[DFT (r2SCAN)] amorphous InGaZnO₄ quenched at 270 K/ps, O atom (bonded to 3 Ga; 3.06 Å from the defect) at an O vacancy holding one H (charge -1; as H on metal; the missing O was bonded to 2 In and 1 Ga; nearest metals Ga at 1.6 Å, In at 2.1 Å, In at 2.7 Å, Ga at 3.5 Å and Ga at 3.6 Å) (remark: not checked against measurements; a learned potential made the glass; it may ionize in a larger cell; metals trap two of the electrons, and in HSE06 such forms are almost never as stable as charge +1; without the cell's charged background, about 0.2 eV higher per unit of positive charge; with the core hole its sign may differ): O 1s XPS binding energy shift (initial-state approximation) referenced to the mean of all O sites in the defect-free film = 0.43 eV, ΔEB(O 1s, initial state) with respect to the same site in the defect-free cell = -0.47 eV